First-principles data

Compound; Symmetry; Functional; Remark; Highest optical phonon frequency at Γ [cm⁻¹]
ZrTiN2O; Cm; MACE-MPA-0 (machine-learned potential); without LO-TO splitting; 702
Ga2SbCl; R-3m; PET-OMat-S (machine-learned potential); without LO-TO splitting; 141